Simulation summary

DFT (r2SCAN) predicts that HfCo2Si2 [I4/mmm] has a critical temperature for superconductivity with Coulomb parameter μ* = 0.10 of 0.00 K and a critical temperature for superconductivity with Coulomb parameter μ* = 0.16 of 0.00 K.
DFT (r2SCAN) predicts that Hf6Al2N [Fm-3m] has a critical temperature for superconductivity with Coulomb parameter μ* = 0.10 of 11 K and a critical temperature for superconductivity with Coulomb parameter μ* = 0.16 of 7.2 K.
PBEsol with spin–orbit coupling gives LaHf2Ir2 [I4/mmm] a critical temperature for superconductivity with Coulomb parameter μ* = 0.10 of 1.2 K and a critical temperature for superconductivity with Coulomb parameter μ* = 0.16 of 0.36 K.
DFT (r2SCAN) gives V7Si [I4/mmm] a critical temperature for superconductivity with Coulomb parameter μ* = 0.10 of 24 K and a critical temperature for superconductivity with Coulomb parameter μ* = 0.16 of 18 K.
DFT (r2SCAN) gives ordered Zr0.125Ti0.875N [Fm-3m] a critical temperature for superconductivity with Coulomb parameter μ* = 0.10 of 17 K and a critical temperature for superconductivity with Coulomb parameter μ* = 0.16 of 10 K.
DFT (r2SCAN) gives Ti2Rh [I4/mmm] a critical temperature for superconductivity with Coulomb parameter μ* = 0.10 of 0.00 K and a critical temperature for superconductivity with Coulomb parameter μ* = 0.16 of 0.00 K.
PBEsol with spin–orbit coupling predicts that ZrTaC2 [R-3m] has a critical temperature for superconductivity with Coulomb parameter μ* = 0.10 of 4.5 K and a critical temperature for superconductivity with Coulomb parameter μ* = 0.16 of 1.4 K.
DFT (r2SCAN) predicts that Hf6GaBi2 [P-62m] has a critical temperature for superconductivity with Coulomb parameter μ* = 0.10 of 0.00 K and a critical temperature for superconductivity with Coulomb parameter μ* = 0.16 of 0.00 K.
DFT (r2SCAN) predicts that BaZn2Si2 [I4/mmm] has a critical temperature for superconductivity with Coulomb parameter μ* = 0.10 of 0.11 K and a critical temperature for superconductivity with Coulomb parameter μ* = 0.16 of 0.00 K.
DFT (r2SCAN) predicts that KC8 [Fddd] has a critical temperature for superconductivity with Coulomb parameter μ* = 0.10 of 3.4 K and a critical temperature for superconductivity with Coulomb parameter μ* = 0.16 of 0.52 K.
DFT (r2SCAN) gives Mo8P5 [Pm] a critical temperature for superconductivity with Coulomb parameter μ* = 0.10 of 4.5 K and a critical temperature for superconductivity with Coulomb parameter μ* = 0.16 of 1.9 K.
PBEsol with spin–orbit coupling predicts that LaBiS [P4/nmm] has a critical temperature for superconductivity with Coulomb parameter μ* = 0.10 of 0.00 K and a critical temperature for superconductivity with Coulomb parameter μ* = 0.16 of 0.00 K.
PBEsol with spin–orbit coupling predicts that MoPd2Au [P4/mmm] has a critical temperature for superconductivity with Coulomb parameter μ* = 0.10 of 0.39 K and a critical temperature for superconductivity with Coulomb parameter μ* = 0.16 of 0.00 K.
DFT (r2SCAN) predicts that Ti3C2O [C2/m] has a critical temperature for superconductivity with Coulomb parameter μ* = 0.10 of 1.4 K and a critical temperature for superconductivity with Coulomb parameter μ* = 0.16 of 0.15 K.
DFT (r2SCAN) predicts that TaTe3 [Cmcm] has a critical temperature for superconductivity with Coulomb parameter μ* = 0.10 of 1.4 K and a critical temperature for superconductivity with Coulomb parameter μ* = 0.16 of 0.42 K.
DFT (r2SCAN) predicts that pyrite-type PdSb2 has a critical temperature for superconductivity with Coulomb parameter μ* = 0.10 of 0.00 K and a critical temperature for superconductivity with Coulomb parameter μ* = 0.16 of 0.00 K.
PBEsol with spin–orbit coupling gives Hf5MnZn4 [P4/mmm] a critical temperature for superconductivity with Coulomb parameter μ* = 0.10 of 0.00 K and a critical temperature for superconductivity with Coulomb parameter μ* = 0.16 of 0.00 K.
DFT (r2SCAN) gives delafossite PdRhO2 a critical temperature for superconductivity with Coulomb parameter μ* = 0.10 of 0.00 K and a critical temperature for superconductivity with Coulomb parameter μ* = 0.16 of 0.00 K.
DFT (r2SCAN) gives Li5Tl2 [R-3m] a critical temperature for superconductivity with Coulomb parameter μ* = 0.10 of 2.0 K and a critical temperature for superconductivity with Coulomb parameter μ* = 0.16 of 0.81 K.
PBEsol with spin–orbit coupling gives BiPtSe [P213] a critical temperature for superconductivity with Coulomb parameter μ* = 0.10 of 1.5 K and a critical temperature for superconductivity with Coulomb parameter μ* = 0.16 of 0.51 K.
DFT (r2SCAN) predicts that Sc3Cu4Ge2Si2 [Immm] has a critical temperature for superconductivity with Coulomb parameter μ* = 0.10 of 0.00 K and a critical temperature for superconductivity with Coulomb parameter μ* = 0.16 of 0.00 K.
DFT (PBEsol) gives Ca4Pd4Si3 [C2/c] a critical temperature for superconductivity with Coulomb parameter μ* = 0.10 of 0.41 K and a critical temperature for superconductivity with Coulomb parameter μ* = 0.16 of 0.00 K.
DFT (r2SCAN) predicts that BaCd2 [Imma] has a critical temperature for superconductivity with Coulomb parameter μ* = 0.10 of 0.68 K and a critical temperature for superconductivity with Coulomb parameter μ* = 0.16 of 0.20 K.
DFT (r2SCAN) predicts that Lu2Cu2In [P4/mbm] has a critical temperature for superconductivity with Coulomb parameter μ* = 0.10 of 0.83 K and a critical temperature for superconductivity with Coulomb parameter μ* = 0.16 of 0.18 K.
PBEsol with spin–orbit coupling gives LaSn [Cmcm] a critical temperature for superconductivity with Coulomb parameter μ* = 0.10 of 0.00 K and a critical temperature for superconductivity with Coulomb parameter μ* = 0.16 of 0.00 K.
PBEsol with spin–orbit coupling gives Hf2TlC [P63/mmc] a critical temperature for superconductivity with Coulomb parameter μ* = 0.10 of 0.00 K and a critical temperature for superconductivity with Coulomb parameter μ* = 0.16 of 0.00 K.
PBEsol with spin–orbit coupling predicts that VW2Mo [F-43m] has a critical temperature for superconductivity with Coulomb parameter μ* = 0.10 of 0.00 K and a critical temperature for superconductivity with Coulomb parameter μ* = 0.16 of 0.00 K.
DFT (r2SCAN) gives D019 MoRh3 [P63/mmc] a critical temperature for superconductivity with Coulomb parameter μ* = 0.10 of 2.0 K and a critical temperature for superconductivity with Coulomb parameter μ* = 0.16 of 0.48 K.
PBEsol with spin–orbit coupling gives ZrPtAl [P-62c] a critical temperature for superconductivity with Coulomb parameter μ* = 0.10 of 0.71 K and a critical temperature for superconductivity with Coulomb parameter μ* = 0.16 of 0.12 K.
DFT (r2SCAN) predicts that NbNiAs [Pnma] has a critical temperature for superconductivity with Coulomb parameter μ* = 0.10 of 0.00 K and a critical temperature for superconductivity with Coulomb parameter μ* = 0.16 of 0.00 K.
DFT (r2SCAN) predicts that Hf2NbTe2 [I4/mmm] has a critical temperature for superconductivity with Coulomb parameter μ* = 0.10 of 0.42 K and a critical temperature for superconductivity with Coulomb parameter μ* = 0.16 of 0.00 K.
DFT (r2SCAN) predicts that ζ-Ti4N3 has a critical temperature for superconductivity with Coulomb parameter μ* = 0.10 of 4.6 K and a critical temperature for superconductivity with Coulomb parameter μ* = 0.16 of 1.4 K.